Simulation summary

r2SCAN gives FeGa (space group No. 166) a rms displacement along one axis at 298 K (Fe) of 0.077 Å and a rms displacement along one axis at 298 K (Ga) of 0.091 Å.

r2SCAN predicts that Gd3AlVS7 (space group P63) has a rms displacement along one axis at 298 K (Gd) of 0.089 Å, a rms displacement along one axis at 298 K (Al) of 0.087 Å, a rms displacement along one axis at 298 K (V) of 0.079 Å and a rms displacement along one axis at 298 K (S) of 0.087 Å.

r2SCAN gives Nb2B3 (space group No. 63) a rms displacement along one axis at 298 K (Nb) of 0.045 Å and a rms displacement along one axis at 298 K (B) of 0.060 Å.

r2SCAN+rVV10 gives AlSiSe (space group R-3m) a rms displacement along one axis at 298 K (Al) of 0.101 Å, a rms displacement along one axis at 298 K (Si) of 0.093 Å and a rms displacement along one axis at 298 K (Se) of 0.099 Å.

r2SCAN gives ordered Ba1.5Ca0.5Si (space group No. 72) a rms displacement along one axis at 298 K (Ba) of 0.146 Å, a rms displacement along one axis at 298 K (Ca) of 0.118 Å and a rms displacement along one axis at 298 K (Si) of 0.125 Å.

r2SCAN predicts that C15 TaV2 (space group No. 227) has a rms displacement along one axis at 298 K (Ta) of 0.064 Å and a rms displacement along one axis at 298 K (V) of 0.071 Å.

r2SCAN+rVV10 gives CuP4Se4I (space group No. 64) a rms displacement along one axis at 298 K (Cu) of 0.136 Å, a rms displacement along one axis at 298 K (P) of 0.129 Å, a rms displacement along one axis at 298 K (Se) of 0.147 Å and a rms displacement along one axis at 298 K (I) of 0.151 Å.

r2SCAN+rVV10 gives Ba3Mg2As4 (space group No. 12) a rms displacement along one axis at 298 K (Ba) of 0.105 Å, a rms displacement along one axis at 298 K (Mg) of 0.102 Å and a rms displacement along one axis at 298 K (As) of 0.101 Å.

r2SCAN predicts that Na3TlO2 (space group No. 62) has a rms displacement along one axis at 298 K (Na) of 0.120 Å, a rms displacement along one axis at 298 K (Tl) of 0.096 Å and a rms displacement along one axis at 298 K (O) of 0.106 Å.

r2SCAN gives LaYO3 (lanthanum yttrium oxide) (space group No. 73) a rms displacement along one axis at 298 K (La) of 0.071 Å, a rms displacement along one axis at 298 K (Y) of 0.067 Å and a rms displacement along one axis at 298 K (O) of 0.084 Å.

r2SCAN+rVV10 predicts that K2LaBiTe4 (space group No. 10) has a rms displacement along one axis at 298 K (K) of 0.146 Å, a rms displacement along one axis at 298 K (La) of 0.112 Å, a rms displacement along one axis at 298 K (Bi) of 0.126 Å and a rms displacement along one axis at 298 K (Te) of 0.114 Å.

r2SCAN+U gives Mn2HfWO8 (space group No. 65) a rms displacement along one axis at 298 K (Mn) of 0.067 Å, a rms displacement along one axis at 298 K (Hf) of 0.076 Å, a rms displacement along one axis at 298 K (W) of 0.060 Å and a rms displacement along one axis at 298 K (O) of 0.078 Å.

r2SCAN+U gives K2CoF4 (potassium tetrafluorocobaltate(II)) (space group No. 12) a rms displacement along one axis at 298 K (K) of 0.127 Å, a rms displacement along one axis at 298 K (Co) of 0.086 Å and a rms displacement along one axis at 298 K (F) of 0.133 Å.

r2SCAN gives BaGeN2 (space group Cmce) a rms displacement along one axis at 298 K (Ba) of 0.094 Å, a rms displacement along one axis at 298 K (Ge) of 0.073 Å and a rms displacement along one axis at 298 K (N) of 0.097 Å.

r2SCAN gives KMgBO3 (space group No. 198) a rms displacement along one axis at 298 K (K) of 0.119 Å, a rms displacement along one axis at 298 K (Mg) of 0.091 Å, a rms displacement along one axis at 298 K (B) of 0.091 Å and a rms displacement along one axis at 298 K (O) of 0.104 Å.

r2SCAN predicts that TiCu2P (space group No. 141) has a rms displacement along one axis at 298 K (Ti) of 0.067 Å, a rms displacement along one axis at 298 K (Cu) of 0.077 Å and a rms displacement along one axis at 298 K (P) of 0.065 Å.

r2SCAN+rVV10 predicts that orthorhombic digallium triselenide (space group No. 44) has a rms displacement along one axis at 298 K (Ga) of 0.104 Å and a rms displacement along one axis at 298 K (Se) of 0.106 Å.

r2SCAN+U gives Y4MgV3O12 (space group P-1) a rms displacement along one axis at 298 K (Y) of 0.068 Å, a rms displacement along one axis at 298 K (Mg) of 0.067 Å, a rms displacement along one axis at 298 K (V) of 0.057 Å and a rms displacement along one axis at 298 K (O) of 0.074 Å.

r2SCAN+U predicts that CrF2 (chromium difluoride) (space group No. 14) has a rms displacement along one axis at 298 K (Cr) of 0.099 Å and a rms displacement along one axis at 298 K (F) of 0.130 Å.

r2SCAN gives Sr2PrSbO6 (space group No. 14) a rms displacement along one axis at 298 K (Sr) of 0.090 Å, a rms displacement along one axis at 298 K (Pr) of 0.069 Å, a rms displacement along one axis at 298 K (Sb) of 0.055 Å and a rms displacement along one axis at 298 K (O) of 0.095 Å.

r2SCAN gives CoSb3 (space group Im-3) a rms displacement along one axis at 298 K (Co) of 0.064 Å and a rms displacement along one axis at 298 K (Sb) of 0.073 Å.

r2SCAN gives Sr3WO6 (tristrontium tungstate) (space group No. 148) a rms displacement along one axis at 298 K (Sr) of 0.083 Å, a rms displacement along one axis at 298 K (W) of 0.068 Å and a rms displacement along one axis at 298 K (O) of 0.091 Å.

r2SCAN gives Sr2Fe3O3S2 (space group No. 55) a rms displacement along one axis at 298 K (Sr) of 0.089 Å, a rms displacement along one axis at 298 K (Fe) of 0.106 Å, a rms displacement along one axis at 298 K (O) of 0.091 Å and a rms displacement along one axis at 298 K (S) of 0.091 Å.

r2SCAN predicts that ErCu3O2(SeO3)2Cl (space group No. 59) has a rms displacement along one axis at 298 K (Er) of 0.076 Å, a rms displacement along one axis at 298 K (Cu) of 0.102 Å, a rms displacement along one axis at 298 K (Se) of 0.081 Å, a rms displacement along one axis at 298 K (Cl) of 0.193 Å and a rms displacement along one axis at 298 K (O) of 0.103 Å.

r2SCAN predicts that LuInO3 (space group P63cm) has a rms displacement along one axis at 298 K (Lu) of 0.064 Å, a rms displacement along one axis at 298 K (In) of 0.065 Å and a rms displacement along one axis at 298 K (O) of 0.076 Å.

r2SCAN predicts that C11b Zr2Cu has a rms displacement along one axis at 298 K (Zr) of 0.081 Å and a rms displacement along one axis at 298 K (Cu) of 0.134 Å.

r2SCAN+rVV10 gives GaSiAsSe (space group No. 156) a rms displacement along one axis at 298 K (Ga) of 0.107 Å, a rms displacement along one axis at 298 K (Si) of 0.101 Å, a rms displacement along one axis at 298 K (As) of 0.101 Å and a rms displacement along one axis at 298 K (Se) of 0.105 Å.

r2SCAN+U predicts that CoAuO2 (space group No. 194) has a rms displacement along one axis at 298 K (Co) of 0.051 Å, a rms displacement along one axis at 298 K (Au) of 0.064 Å and a rms displacement along one axis at 298 K (O) of 0.063 Å.

r2SCAN gives CuGeSiP3 (space group No. 8) a rms displacement along one axis at 298 K (Cu) of 0.090 Å, a rms displacement along one axis at 298 K (Ge) of 0.078 Å, a rms displacement along one axis at 298 K (Si) of 0.077 Å and a rms displacement along one axis at 298 K (P) of 0.078 Å.

r2SCAN+U predicts that CrVO3 (space group No. 148) has a rms displacement along one axis at 298 K (Cr) of 0.053 Å, a rms displacement along one axis at 298 K (V) of 0.055 Å and a rms displacement along one axis at 298 K (O) of 0.065 Å.

r2SCAN+rVV10 predicts that RbCeSe2 (space group No. 166) has a rms displacement along one axis at 298 K (Rb) of 0.131 Å, a rms displacement along one axis at 298 K (Ce) of 0.092 Å and a rms displacement along one axis at 298 K (Se) of 0.101 Å.

r2SCAN predicts that Rb2PtH6 (space group No. 225) has a rms displacement along one axis at 298 K (Rb) of 0.161 Å, a rms displacement along one axis at 298 K (Pt) of 0.138 Å and a rms displacement along one axis at 298 K (H) of 0.206 Å.